Calculations on InGa3Sb4 (Amm2) with DFT (PBEsol) yield an average volume per atom of 30.1 Å³/atom.